Calculated properties

K2PbMo2O8 (R-3m) by r²SCAN+rVV10 (remark: doubtful) -> conduction-band effective mass 1.46 m₀
CdAl4SbAsP2Se (Pm) by EV93 (remark: doubtful) -> conduction-band effective mass 0.38 m₀
Hf<sub>4</sub>Fe<sub>2</sub>PdPtSb<sub>4</sub> (I-4) by PBEsol+U -> conduction-band effective mass 1.12 m₀
Pb<sub>4</sub>Cd<sub>2</sub>S<sub>3</sub>Se<sub>3</sub> (C2/m) by MS1 (remark: doubtful) -> conduction-band effective mass 0.19 m₀
AgHg<sub>2</sub>GaSe<sub>3</sub>S (Cm) by HSE06 hybrid DFT -> conduction-band effective mass 0.07 m₀
Sr<sub>2</sub>NF (strontium nitride fluoride) (Fd-3m) by r2SCAN meta-GGA -> conduction-band effective mass 0.39 m₀
Cu<sub>4</sub>Cd<sub>2</sub>SiGeSe<sub>4</sub>Te<sub>4</sub> (P1) by r2SCAN meta-GGA -> conduction-band effective mass 0.07 m₀
TlHClBr (Cm) by HSE06 hybrid DFT -> conduction-band effective mass 0.61 m₀
Cd<sub>2</sub>HgZn<sub>2</sub>S<sub>5</sub> (Cm) by r²SCAN+D3(BJ)-ATM -> conduction-band effective mass 0.15 m₀
GaAl4N2P3 (I-4m2) by HSE06 hybrid DFT -> conduction-band effective mass 0.18 m₀
InGa3Se4 (P2/m), sheet, 1 layer by r²SCAN+D3(BJ) -> conduction-band effective mass 0.18 m₀
BaSr<sub>5</sub>N<sub>3</sub>H<sub>3</sub> (P31m) by TM -> conduction-band effective mass 0.71 m₀